[GGA-PBEsol] Th diffusion along the coincidence interface of Ir(111) with N-terminated wurtzite AlN(000-1), coincidence-site match of 4:3 surface cells, θ = 30°, AlN strain 1%, 1% (remark: the same calculation in r2SCAN missed its lab check; an idealized interface; may depend on the cell's width): migration barrier of the Th interstitial or interstitialcy (along [-101]) = 2.04 eV, migration barrier of the Th interstitial or interstitialcy (along [1-21]) = 2.04 eV